crystal & symmetry & case & theory & remark & result \\
\hline
WC & P-6m2 & free-standing 1.17 nm thick (11-20) film, 8 atomic layers, 300 K, current along [1-100] & RPBE on rescaled r²SCAN geometries & not checked against measurements; functionals differ widely on its moments & ballistic conductance per unit width 4.44 G₀/nm; Sharvin conductance per unit cross section G$_{Sh}$/A 0.293 ×10¹⁵ S/m²; conductance per unit cross section relative to bulk in the ballistic limit 1.07; bulk-normalized conductivity (CRTA, same τ as bulk) 0.734; relative contribution of the majority spin channel to the total ballistic conductance 56 % \\
NiSi & Pnma & free-standing 0.56 nm thick (001) film, 8 atomic layers, both faces Si-terminated and cut 0.59 Å above the next Ni layer, 300 K, current along [100] & r²SCAN & not checked against measurements; a slightly lower magnetic state may exist & ballistic conductance per unit width 4.93 G₀/nm; Sharvin conductance per unit cross section G$_{Sh}$/A 0.686 ×10¹⁵ S/m²; conductance per unit cross section relative to bulk in the ballistic limit 1.06; bulk-normalized conductivity (CRTA, same τ as bulk) 0.599 \\
titanium trialuminide & No. 139 & self-supporting film (orientation (112), thickness 0.46 nm), D022 structure, 2 atomic layers, 300 K, current along [1-10] & PBEsol on rescaled r²SCAN geometries & not checked against measurements; functionals differ widely on its moments & width-normalised ballistic conductance for a chemical potential shift of -0.2 eV 4.10 G₀/nm; width-normalised ballistic conductance for a chemical potential shift of -0.1 eV 2.62 G₀/nm; width-normalised ballistic conductance for a chemical potential shift of +0.1 eV 2.43 G₀/nm; width-normalised ballistic conductance for a chemical potential shift of +0.2 eV 2.48 G₀/nm \\
tungsten disilicide & No. 139 & self-supporting film (orientation (110), thickness 0.68 nm), 3 atomic planes, ordered array of 5.6 H adatoms per nm² on the upper surface, at 300 K, current flow in the [1$\bar{1}$$\bar{1}$] direction & PBEsol on rescaled r²SCAN geometries & not checked against measurements & width-normalised ballistic conductance for a chemical potential shift of -0.2 eV 6.94 G₀/nm; width-normalised ballistic conductance for a chemical potential shift of -0.1 eV 6.95 G₀/nm; width-normalised ballistic conductance for a chemical potential shift of +0.1 eV 4.53 G₀/nm; width-normalised ballistic conductance for a chemical potential shift of +0.2 eV 4.45 G₀/nm \\
RuAl & Pm-3m & free-standing 0.84 nm thick (110) film, 4 atomic layers, 300 K, current along [1-10] & PBEsol + non-self-consistent spin-orbit coupling on rescaled r²SCAN geometries & not checked against measurements; functionals differ widely on its moments & width-normalised ballistic conductance for a chemical potential shift of -0.2 eV 9.24 G₀/nm; width-normalised ballistic conductance for a chemical potential shift of -0.1 eV 9.33 G₀/nm; width-normalised ballistic conductance for a chemical potential shift of +0.1 eV 7.88 G₀/nm; width-normalised ballistic conductance for a chemical potential shift of +0.2 eV 7.07 G₀/nm \\
Cu & Fm-3m & free-standing 0.62 nm thick (111) film, 3 atomic layers, 300 K, current along [10-1] & RPBE on rescaled r²SCAN geometries & not checked against measurements & ballistic conductance per unit width 9.96 G₀/nm; Sharvin conductance per unit cross section G$_{Sh}$/A 1.21 ×10¹⁵ S/m²; conductance per unit cross section relative to bulk in the ballistic limit 1.09; bulk-normalized conductivity (CRTA, same τ as bulk) 1.04 \\
platinum & No. 225 & self-supporting film (orientation (111), thickness 4.07 nm), 18 atomic layers thick, [10$\bar{1}$] transport direction, T = 300 K & GGA-PBEsol & not checked against measurements & ballistic conductance per unit width 96.9 G₀/nm; Sharvin conductance per unit cross section G$_{Sh}$/A 1.85 ×10¹⁵ S/m²; conductance per unit cross section relative to bulk in the ballistic limit 0.863; bulk-normalized conductivity (CRTA, same τ as bulk) 0.707 \\
Co & P63/mmc & free-standing 2.97 nm thick (0001) film, 15 atomic layers, 300 K, current along [1-100] & r²SCAN on rescaled PBEsol geometries & not checked against measurements & width-normalised ballistic conductance for a chemical potential shift of -0.2 eV 36.9 G₀/nm; width-normalised ballistic conductance for a chemical potential shift of -0.1 eV 37.9 G₀/nm; width-normalised ballistic conductance for a chemical potential shift of +0.1 eV 39.9 G₀/nm; width-normalised ballistic conductance for a chemical potential shift of +0.2 eV 41.8 G₀/nm \\
scandium trialuminide & No. 221 & self-supporting film (orientation (111), thickness 2.36 nm), 10 atomic layers thick, [10$\bar{1}$] transport direction, T = 300 K & PBEsol on rescaled r²SCAN geometries & not checked against measurements & width-normalised ballistic conductance for a chemical potential shift of -0.2 eV 12.6 G₀/nm; width-normalised ballistic conductance for a chemical potential shift of -0.1 eV 11.9 G₀/nm; width-normalised ballistic conductance for a chemical potential shift of +0.1 eV 11.0 G₀/nm; width-normalised ballistic conductance for a chemical potential shift of +0.2 eV 10.7 G₀/nm \\
iridium & No. 225 & self-supporting film (orientation (100), thickness 0.77 nm), 4 atomic planes, ordered array of 6.7 H adatoms per nm² on the upper surface, at 300 K, current flow in the [001] direction & r²SCAN & not checked against measurements & ballistic conductance per unit width 17.6 G₀/nm; Sharvin conductance per unit cross section G$_{Sh}$/A 1.77 ×10¹⁵ S/m²; conductance per unit cross section relative to bulk in the ballistic limit 0.877; bulk-normalized conductivity (CRTA, same τ as bulk) 0.542; fraction of the adsorbate-free film's ballistic conductance along the same lattice direction 0.794 \\
osmium & No. 194 & self-supporting film (orientation (0001), thickness 1.51 nm), 7 atomic layers thick, [1$\bar{1}$00] transport direction, T = 300 K & PBEsol + non-self-consistent spin-orbit coupling on rescaled r²SCAN geometries & not checked against measurements & width-normalised ballistic conductance for a chemical potential shift of -0.2 eV 24.7 G₀/nm; width-normalised ballistic conductance for a chemical potential shift of -0.1 eV 24.6 G₀/nm; width-normalised ballistic conductance for a chemical potential shift of +0.1 eV 26.4 G₀/nm; width-normalised ballistic conductance for a chemical potential shift of +0.2 eV 25.7 G₀/nm \\
rhodium metal & No. 225 & self-supporting film (orientation (100), thickness 0.38 nm), 2 atomic layers thick, [001] transport direction, T = 300 K & RPBE on rescaled r²SCAN geometries & not checked against measurements; functionals differ widely on its moments & ballistic conductance per unit width 11.1 G₀/nm; Sharvin conductance per unit cross section G$_{Sh}$/A 2.23 ×10¹⁵ S/m²; conductance per unit cross section relative to bulk in the ballistic limit 0.960; bulk-normalized conductivity (CRTA, same τ as bulk) 0.647; relative contribution of the majority spin channel to the total ballistic conductance 41 % \\
molybdenum phosphide & No. 187 & self-supporting film (orientation (0001), thickness 1.11 nm), 7 atomic layers, Mo-terminated on both sides, ordered F adlayer of 5.5 atoms/nm² on the top surface, T = 300 K, transport along [1$\bar{1}$00] & PBEsol + non-self-consistent spin-orbit coupling on rescaled r²SCAN geometries & not checked against measurements; functionals differ widely on its moments & width-normalised ballistic conductance for a chemical potential shift of -0.2 eV 9.85 G₀/nm; width-normalised ballistic conductance for a chemical potential shift of -0.1 eV 9.79 G₀/nm; width-normalised ballistic conductance for a chemical potential shift of +0.1 eV 8.10 G₀/nm; width-normalised ballistic conductance for a chemical potential shift of +0.2 eV 7.75 G₀/nm \\
nickel monoaluminide & No. 221 & self-supporting film (orientation (111), thickness 0.74 nm), 9 atomic layers, Al-terminated on both sides, T = 300 K, transport along [10$\bar{1}$] & r²SCAN & not checked against measurements & ballistic conductance per unit width 9.22 G₀/nm; Sharvin conductance per unit cross section G$_{Sh}$/A 0.961 ×10¹⁵ S/m²; conductance per unit cross section relative to bulk in the ballistic limit 0.934; bulk-normalized conductivity (CRTA, same τ as bulk) 0.675 \\
cobalt monosilicide & No. 198 & self-supporting film (orientation (100), thickness 1.31 nm), slab of 24 atomic layers ending in Co/Si on each side, both truncated 0.87 Å above the next Co/Si plane, 300 K, current flow along the in-plane <100> axis of higher conductance & RPBE on rescaled r²SCAN geometries & not checked against measurements; functionals differ widely on its moments & ballistic conductance per unit width 4.32 G₀/nm; Sharvin conductance per unit cross section G$_{Sh}$/A 0.250 ×10¹⁵ S/m²; conductance per unit cross section relative to bulk in the ballistic limit 3.32; bulk-normalized conductivity (CRTA, same τ as bulk) 2.78; max(G$_{up}$, G$_{down}$)/G$_{total}$ in the ballistic limit 51 % \\
Ru & P63/mmc & free-standing 0.7 nm thick (10-10) film, 6 atomic layers, both faces Ru-terminated and cut 0.78 Å above the next layer, with 8.7 H atoms/nm² adsorbed in an ordered layer on the top face, 300 K, current along [0001] & r²SCAN & not checked against measurements; magnetic here, unlike the bulk, perhaps spuriously; functionals differ widely on its moments & ballistic conductance per unit width 9.07 G₀/nm; Sharvin conductance per unit cross section G$_{Sh}$/A 0.999 ×10¹⁵ S/m²; conductance per unit cross section relative to bulk in the ballistic limit 0.595; bulk-normalized conductivity (CRTA, same τ as bulk) 0.342; relative contribution of the majority spin channel to the total ballistic conductance 54 %; fraction of the adsorbate-free film's ballistic conductance along the same lattice direction 0.882 \\
TiN & Fm-3m & free-standing 0.75 nm thick (110) film, 5 atomic layers, 300 K, current along [001] & PBEsol on rescaled r²SCAN geometries & not checked against measurements & width-normalised ballistic conductance for a chemical potential shift of -0.2 eV 8.52 G₀/nm; width-normalised ballistic conductance for a chemical potential shift of -0.1 eV 8.08 G₀/nm; width-normalised ballistic conductance for a chemical potential shift of +0.1 eV 8.85 G₀/nm; width-normalised ballistic conductance for a chemical potential shift of +0.2 eV 10.5 G₀/nm \\
molybdenum & No. 229 & self-supporting film (orientation (100), thickness 0.63 nm), 4 atomic planes, ordered array of 10.1 H adatoms per nm² on the upper surface, at 300 K, current flow in the [001] direction & r²SCAN & not checked against measurements & ballistic conductance per unit width 8.82 G₀/nm; Sharvin conductance per unit cross section G$_{Sh}$/A 1.08 ×10¹⁵ S/m²; conductance per unit cross section relative to bulk in the ballistic limit 0.880; bulk-normalized conductivity (CRTA, same τ as bulk) 0.531 \\
IrSi & Pnma & free-standing 0.83 nm thick (100) film, 9 atomic layers, both faces Si-terminated and cut 1.00 Å above the next Ir layer, 300 K, current along [010] & RPBE on rescaled r²SCAN geometries & not checked against measurements & width-normalised ballistic conductance for a chemical potential shift of -0.2 eV 7.44 G₀/nm; width-normalised ballistic conductance for a chemical potential shift of -0.1 eV 6.69 G₀/nm; width-normalised ballistic conductance for a chemical potential shift of +0.1 eV 5.94 G₀/nm; width-normalised ballistic conductance for a chemical potential shift of +0.2 eV 5.77 G₀/nm \\
PtAl intermetallic & No. 198 & self-supporting film (orientation (110), thickness 0.34 nm), 6 atomic layers, Al termination top and bottom, bulk-truncated d$_{12}$ = 0.65 Å to the mixed Al/Pt layer, 300 K, I ∥ [1$\bar{1}$0] & PBEsol on rescaled r²SCAN geometries & not checked against measurements & width-normalised ballistic conductance for a chemical potential shift of -0.2 eV 2.16 G₀/nm; width-normalised ballistic conductance for a chemical potential shift of -0.1 eV 2.22 G₀/nm; width-normalised ballistic conductance for a chemical potential shift of +0.1 eV 2.78 G₀/nm; width-normalised ballistic conductance for a chemical potential shift of +0.2 eV 2.91 G₀/nm \\
TiSi2 & Fddd & free-standing 0.87 nm thick (111) film, with a the shortest axis and c the longest, 14 atomic layers, both faces Si-terminated and cut 0.28 Å above the next Si layer, 300 K, current along [1-10] & RPBE on rescaled r²SCAN geometries & not checked against measurements; partly reconstructed from the ideal cut & ballistic conductance per unit width 5.08 G₀/nm; Sharvin conductance per unit cross section G$_{Sh}$/A 0.449 ×10¹⁵ S/m²; conductance per unit cross section relative to bulk in the ballistic limit 0.732; bulk-normalized conductivity (CRTA, same τ as bulk) 0.382 \\
zirconium nitride & No. 225 & self-supporting film (orientation (100), thickness 0.92 nm), 4 atomic layers thick, [011] transport direction, T = 300 K & RPBE on rescaled r²SCAN geometries & not checked against measurements & width-normalised ballistic conductance for a chemical potential shift of -0.2 eV 10.9 G₀/nm; width-normalised ballistic conductance for a chemical potential shift of -0.1 eV 12.0 G₀/nm; width-normalised ballistic conductance for a chemical potential shift of +0.1 eV 13.3 G₀/nm; width-normalised ballistic conductance for a chemical potential shift of +0.2 eV 14.3 G₀/nm \\
copper dialuminide & No. 140 & self-supporting film (orientation (110), thickness 0.99 nm), 9-layer slab, Al-terminated on both sides, outermost Al–Al interlayer spacing 1.35 Å before relaxation, ordered H adlayer on the top surface at 4.9 atoms/nm², transport along [1$\bar{1}$$\bar{1}$] at 300 K & RPBE on rescaled r²SCAN geometries & not checked against measurements & width-normalised ballistic conductance for a chemical potential shift of -0.2 eV 9.18 G₀/nm; width-normalised ballistic conductance for a chemical potential shift of -0.1 eV 9.31 G₀/nm; width-normalised ballistic conductance for a chemical potential shift of +0.1 eV 7.44 G₀/nm; width-normalised ballistic conductance for a chemical potential shift of +0.2 eV 6.67 G₀/nm \\
tantalum & No. 229 & self-supporting film (orientation (110), thickness 0.7 nm), 3 atomic planes, ordered array of 6.5 N adatoms per nm² on the upper surface, at 300 K, current flow in the [1$\bar{1}$$\bar{1}$] direction & PBEsol on rescaled r²SCAN geometries & not checked against measurements & ballistic conductance per unit width 7.96 G₀/nm; Sharvin conductance per unit cross section G$_{Sh}$/A 0.886 ×10¹⁵ S/m²; conductance per unit cross section relative to bulk in the ballistic limit 0.492; bulk-normalized conductivity (CRTA, same τ as bulk) 0.278; fraction of the adsorbate-free film's ballistic conductance along the same lattice direction 0.608 \\